Simulation summary

A sheet of Sn2PtS6 (C2/m) (2 layers) was studied in rVV10 (remark: doubtful), where its electron band mass equals 0.45 m_0.
SeS3 (P1, no. 1) was studied in TASK (remark: doubtful), where its electron band mass equals 1.20 m_0.